Calculated properties

| formula | symmetry | theory | volume per atom [Å3/atom] |
|---|---|---|---|
| InCdHgNaTe$_4$ | I$\bar{4}$ | r²SCAN | 37 |